Q: What does r2SCAN+SOC give for the tetragonal Ga₃NbZr₄(101) surface (I4/mcm, no. 140) (11.7 Å thick)?
A: The calculated band gap is 0.0 eV.

Task: estimate the r2SCAN meta-GGA result for the tetragonal InBa₂O₄(001) surface (I4/mmm, no. 139) (19.8 Å thick).
Answer: calculated band gap 0.0 eV

Task: estimate the HSE06 hybrid DFT result for the (101) surface of CaTaGe (P4/nmm) (7.2 Å film).
Answer: calculated band gap 0.0 eV

Task: estimate the r2SCAN+rVV10 result for GeSi5 (P21/m).
Answer: calculated band gap 0.7 eV

Q: What does rVV10 give for a (100) surface slab of YLaMg (ca. 8 Å thick, outermost magnesium exchanged for zinc)?
A: The calculated band gap is 0.0 eV.

Q: What does HSE06 hybrid DFT give for the tetragonal GaRh₂Ta(110) surface (P4/mmm, no. 123) (8.1 Å thick)?
A: The calculated band gap is 0.0 eV.

Q: What does HSE06 hybrid DFT give for the (110) surface of Pd5CuIn4 (P4/mmm) (9.1 Å film)?
A: The calculated band gap is 0.0 eV.

Task: estimate the HSE12+SOC result for the tetragonal ordered CaSe₀.₈Te₀.₂(001) surface (I4/m, no. 87) (9.0 Å thick).
Answer: calculated band gap 3.2 eV

Task: estimate the HSE06 hybrid DFT result for Li2TlICl2 (I-42m).
Answer: calculated band gap 3.9 eV

Task: estimate the DFT (PBEsol) result for the (11-20) surface of GaAl3N3As (P3m1) (4.9 Å film).
Answer: calculated band gap 0.6 eV

Q: What does HSE06 hybrid DFT give for the (100) surface of Tl2HgSnTe4 (I-42m) (12.6 Å film)?
A: The calculated band gap is 1.2 eV.

Task: estimate the HSE06 hybrid DFT result for monoclinic ordered PbS₀.₂Se₀.₄Te₀.₄ (C2/m, no. 12).
Answer: calculated band gap 0.9 eV

Q: What does HISS give for the tetragonal Ta₂Ge(101) surface (I4/mcm, no. 140) (8.0 Å thick)?
A: The calculated band gap is 0.0 eV.
In the lab, bulk Ta2Ge (phase not stated) shows a band gap of 0 eV (a metal, no gap).

Q: What does HSE06+D3(BJ) give for monoclinic Zr₃S₂Se₄ (C2/m, no. 12)?
A: The calculated band gap is 1.1 eV.

Task: estimate the HISS result for ScAl5N6 (P31m).
Answer: calculated band gap 5.9 eV

Task: estimate the HSE06+D3 result for a free-standing 2D crystal of monoclinic ZrSe₂I₂ (C2/m, no. 12) (layer number N = 1).
Answer: calculated band gap 2.2 eV

Task: estimate the HSE06 hybrid DFT result for the orthorhombic ordered Cd₀.₈Hg₀.₂S₀.₂Se₀.₈(100) surface (Imm2, no. 44) (4.3 Å thick).
Answer: calculated band gap 2.5 eV

Task: estimate the r2SCAN meta-GGA result for a (100) surface slab of AuMoV₂ (slab thickness of about 9 Å, surface indexed in the ordered cell).
Answer: calculated band gap 0.0 eV

Q: What does HSEsol give for the (100) surface of TiMo6 (Fmmm) (7.8 Å film)?
A: The calculated band gap is 0.0 eV.

Task: estimate the HSE06 hybrid DFT result for the (010) surface of BeZnS2 (Cm) (5.4 Å film).
Answer: calculated band gap 3.5 eV

Task: estimate the HISS result for a free-standing 2D crystal of orthorhombic ordered InSe₀.₅S₀.₅ (Pmn2₁, no. 31) (layer number N = 1).
Answer: calculated band gap 2.8 eV

Task: estimate the DFT (PBEsol) result for the rocksaline MoMgN₂(112̄0) surface (4.3 Å thick).
Answer: calculated band gap 0.0 eV

Task: estimate the MS-B86bl result for HfTiSn (P-62m).
Answer: calculated band gap 0.0 eV

Task: estimate the DFT (PBEsol) result for the tetragonal PdMoHf₄(110) surface (P4/mmm, no. 123) (4.7 Å thick).
Answer: calculated band gap 0.0 eV